MoSiZr (P-62m); HSE06; N(E) within ~0.2 eV of E<sub>F</sub> 0.835 states/eV per atom
Cu<sub>3</sub>S<sub>2</sub>SbTe<sub>2</sub> (Cmm2); HISS; volume 23 A^3/atom
Cu<sub>4</sub>NiRh<sub>2</sub> (I4/mmm), lattice parameters set to Rh<sub>2</sub>NiZn<sub>4</sub> values; r2SCAN; net magnetic moment μ 0.3 μ_B/atom
Al<sub>2</sub>GaN<sub>4</sub>Sc (P3m1); PET-OMat-S (machine-learned potential); polycrystalline shear modulus in the Voigt-Reuss-Hill approximation 83.85 GPa; Young's modulus (Voigt–Reuss–Hill average) 215.2 GPa; C11 298.5 GPa; C12 107.4 GPa; C13 96.88 GPa; C33 288.7 GPa
CdMgSSe (P-4m2); AM05; hole eff. mass (directional harmonic avg.) 0.432 mₑ
AgCl<sub>4</sub>K<sub>3</sub> (Cmmm), lattice parameters set to K<sub>3</sub>NaCl<sub>4</sub> values; PBEsol; average ε<sub>∞</sub> 2.802; orientationally averaged refractive index in the long-wavelength limit 1.674
Ag<sub>3</sub>Co<sub>2</sub> (R-3m); EAM (force field); polycrystalline shear modulus in the Voigt-Reuss-Hill approximation 49.20 GPa; Young's modulus (Voigt–Reuss–Hill average) 132.4 GPa; C11 224.2 GPa; C12 109.2 GPa; C13 95.46 GPa; C33 234.4 GPa
WAlS4 (P21/c); HSE06; E<sub>f</sub> -0.6 eV atom⁻¹